Calculated properties

Formula & Space group & Case & Method & Remark & Result \\
\hline
Ag3 S1 Te1 & No. 14 & - & a search for surface states (r²SCAN+rVV10) & may differ on a face or cut of like energy; a narrow gap among heavy atoms, without spin-orbit coupling & calculated part of the gap that surface states fill 0.41 eV \\
As1 F1 Mg1 Sr1 & No. 129 & - & hybrid DFT (HSE06) & - & calculated band gap 2.16 eV \\
Fe6 Ga6 Ho1 & No. 71 & - & DFT (r2SCAN) & 4f levels left out & calculated band gap 0.00 eV \\
chalcopyrite TlAgS$_{2}$ & - & - & DFT (r2SCAN) & - & energy of formation -0.23 eV per atom \\
Na7Sr8Mn8SnH48 & Cm & (100) surface & DFT (r2SCAN) & may be polar & surface energy 0.38 J/m² \\
La23NbAl72 & P-6m2 & no spin & DFT (r2SCAN) & - & energy of formation -0.45 eV per atom \\
As1 Ca2 O12 W2 Y1 & No. 88 & - & a search for surface states (r²SCAN) & - & calculated semilocal surface band gap 4.40 eV \\
(0 0 1) Ruddlesden-Popper K$_{3}$Mn$_{2}$F$_{7}$ surface & - & - & HSE06, as a correction to r²SCAN+U+rVV10 & - & ionisation energy by HSE06 5.07 eV; electron affinity by HSE06 at the most stable face 0.07 eV \\
HfCo2B2 & I4/mmm & - & DFT (r2SCAN) & - & shear modulus 180 GPa; Young's modulus 440 GPa \\
O28 P1 Ta7 Zn8 & No. 8 & - & r²SCANh & - & volume 13.1 Å³ per atom \\
Br2 Hf1 Se2 & No. 12 & - & r²SCAN+rVV10 & - & energy of formation -1.24 eV per atom \\
MgNi7S16 & R-3 & - & hybrid DFT (HSE06) & - & calculated band gap 2.26 eV \\
zirconium tritelluride & No. 11 & scheme: MBD-FI, parts: layers & HSE06+MBD-FI (on r²SCAN+rVV10's structures) & - & exfoliation energy in HSE06+MBD-FI 25.88 meV/Å² \\
chromium metaphosphate & No. 188 & - & r²SCAN+U & - & largest atomic moment 2.43 μB; magnetisation 0.00 T; lead of parallel spins over the best other order -4 meV per magnetic atom \\
N8 Sc3 Zr4 & No. 12 & - & r²SCANh & - & volume 12.4 Å³ per atom \\
calcium cyanamide & No. 166 & - & derived from HSE06, and from the study of self-trapping (r²SCAN, with the carrier's self-interaction removed), with any spin-orbit correction & - & calculated band gap, with any spin-orbit shift, less the depth of the self-trapped hole's level 3.95 eV \\